otherwise H-covered Si(001)-(2×1) with SB steps (nonrebonded), reaction Ge2H6(g) → Ge2H5* + H* (dissociative adsorption) at two neighbouring atoms of a step's edge (bare Si and bare Si), 4.73 nm² cell by transition-state theory on r²SCAN+rVV10 (remark: this method missed its lab check on barriers; a barrierless path may exist; a spin crossing wasn't calculated) => log10 k (s⁻¹) for barrier crossing from the adsorbed state, 800 °C 12.2
hydroxylated (101) surface of α-cristobalite SiO2, 4.9 OH nm⁻², all single silanols, reaction O-SiCl3* + H2O + H2O → O-SiCl2(OH)* + HCl + H2O (co-reactant's ligand exchange; following O-H* + SiCl4 → O-SiCl3* + HCl; the grafted Si is bonded to one O of the surface), 1.63 nm² cell by transition-state theory on rev-vdW-DF2//r²SCAN+rVV10 (remark: r2SCAN+rVV10 missed its lab check on barriers; a higher saddle may lie on the way; the products lie above the transition state) => log10 k (s⁻¹) for barrier crossing from the adsorbed state, 100 °C 4.2, log10 k (s⁻¹) for barrier crossing from the adsorbed state, 200 °C 5.7, log10 k (s⁻¹) for barrier crossing from the adsorbed state, 300 °C 6.7, log10 k (s⁻¹) for barrier crossing from the adsorbed state, 400 °C 7.4
clean Si(001)-2×1, with its top three layers of Ge, reaction SiHCl3(g) → SiHCl2* + Cl* (dissociative adsorption; the two halves go to the two atoms of one dimer) at whichever two nearby dimer atoms give the lowest path (bare Ge and bare Ge), 2.36 nm² cell by transition-state theory on rev-vdW-DF2//r²SCAN+rVV10 (remark: r2SCAN+rVV10 missed its lab check on barriers) => log10 k (s⁻¹) for barrier crossing from the adsorbed state, 800 °C 9.5, log10 k (s⁻¹) for barrier crossing from the adsorbed state, 1000 °C 9.8